DFT results

Crystal, Space group, Theory, Remark, Mixing enthalpy with respect to Imma AgCuCd and Imma AgCuZn [meV per atom]
Ag4Cu4ZnCd3, Pmm2, DFT (PBEsol), doubtful: the cell and its end members may not have kept one structure, 1.383